First-principles data

Pb4S3Te in C2/m by PBE -> unit-cell parameter a 14.43 Å, lattice constant b 4.345 Å, lattice parameter c 7.520 Å, ρ 7.528 g/cm3, ⟨d_NN⟩ 3.038 Å, interaxial angle β in the conventional cell 99.89 °
SnTiCd2O6 in R3 by PBEsol -> ρ 6.506 g/cm3, ⟨d_NN⟩ 2.025 Å, unit-cell parameter a 5.380 Å, lattice parameter c 14.88 Å, Sn–neighbour distance averaged over the 6 closest atoms 2.084 Å, Ti–neighbour distance averaged over the 6 closest atoms 1.989 Å
AlBN2(010) slab in Pmc21, 20.1 Å thick film by PBEsol (remark: doubtful: it includes the strain energy of another functional's geometry) -> surface energy γ 2.92 J/m^2
ZnMgO2 in P3m1, N_O (next to 3 Mg and 1 Zn), 16.7% N doping, +0.8% biaxial strain in the (0001) plane by HSEsol (remark: doubtful) -> calculated largest spacing between adjacent energy levels near the Fermi level 1.031 eV [measured: Mg0.5Zn0.5O (alloy): band gap = 4.5 eV (film, metastable solid solution)]
TiZrHf2O8 in I-42m by PBE -> unit-cell parameter a 5.056 Å, lattice parameter c 10.52 Å
SrFe2As2 in I4/mmm, (101) surface, 3.8 Å film by PBEsol (remark: doubtful: it includes the strain energy of another functional's geometry) -> surface energy γ 1.31 J/m^2
AgLiS in Cmcm, (100) surface, 4.5 Å film by HSE06@PBE -> IP 6.28 eV
RuTi2Sr3O9 in P-3m1 by optB88-vdW -> net magnetization 0.13 μ_B/atom
Zn3Cd2S3Te2 in R3m, In_Cd (next to 1 S and 3 Te), 16.7% In-doped by PBE -> unit-cell parameter a 4.188 Å, lattice parameter c 52.17 Å, average distance from the dopant site to its 4 nearest neighbors 2.767 Å, relative variation of the volume per atom 0.935 %
MnAl12 in Im-3, (001) surface, 3.7 Å film by WC -> net magnetization 0.20 μ_B/atom
Si3Ge2Sn in P3m1, Si_Sn[0], pure-element reservoirs, 24-atom supercell by r²SCAN (remark: doubtful: it includes the strain energy of another functional's geometry) -> E_f -0.45 eV
B2 TiCo by EAM (force field) -> atomic volume 14.2 Å³/atom
Cu2MgO4 in C2/c, V_Mg[0], 28-atom simulation cell by PBEsol+D3(BJ) -> M_tot per cell 1.998 μ_B, maximum spin magnetic moment on a single atom 0.168 μ_B
gamma-TiCu in P4/nmm, (110) surface, 8.8 Å film by LDA -> average DOS within approximately ±0.2 eV of the Fermi level 0.860 states/eV per atom
Bi2S3, Sb_S (3-fold site) in a sheet, 1 of 18 replaced by r²SCAN -> M_tot per cell 1 μ_B, maximum spin magnetic moment on a single atom 0.361 μ_B
SnZnO3(001) slab in C2/m, 6.0 Å thick film by optB88-vdW -> electron affinity (EA) 5.84 eV